DFT results

* (100) InMnF3 surface in Ama2, 4.1 Å film: r²SCAN+rVV10 (remark: not the ground state) largest spin moment on one atom 4.184 μB
* CoNi2Sb in P4/mmm, point defect Si_Sb, 1 in 8: PBEsol substitution energy -1.11 eV
* (110) Cs2KIrH6 surface in Fm-3m, 6.2 Å film: LDA ionization potential 3.31 eV
* TiRhAs in P31m, W substituting for Ti, 1 in 9: rev-vdW-DF2 density of states within about 0.4 eV of the Fermi level 0.631 states/eV per atom
* (001) CoAl12 surface in Im-3, 7.4 Å film: PBEsol+DMFT largest lasting moment of a d shell in the paramagnet 0.108 μB, largest instantaneous moment of a d shell 1.349 μB, mass enhancement of the quasiparticles 1.050
* rock-salt HfN in Fm-3m, point defect Rh_Hf, 1 in 16: TASK density of states within about 0.4 eV of the Fermi level 0.287 states/eV per atom, spin polarisation near the Fermi level -4.15 %, net spin moment of the cell 2.268 μB, largest spin moment on one atom 1.622 μB
* (101) UCuSb2 surface in P4/nmm, 3.9 Å film: PBEsol density of states within about 0.2 eV of the Fermi level 2.106 states/eV per atom, spin polarisation near the Fermi level 84.22 %, largest spin moment on one atom 2.341 μB
* InAl4As2Sb3 in Cm: optB88-vdW (remark: doubtful) hole mass (harmonic mean over directions) 0.177 m_e
* Nb2Ru3 in I4/mmm: PBEsol volume 15.3 Å³ per atom
* YLu2ScO6 in R3, point defect V_Lu^{×} (site 1 of 2), 30-atom cell, from the pure elements: PBEsol defect formation energy 13.30 eV
* (0001) SrCa8Bi6 surface in R-3, 14.5 Å film: vdW-DF3-opt1 ionization potential 3.59 eV
* In2Ga4P3As3 in P1: LDA (remark: doubtful: the gap is so narrow that the bands may be crossed or inverted) calculated band gap 0.11 eV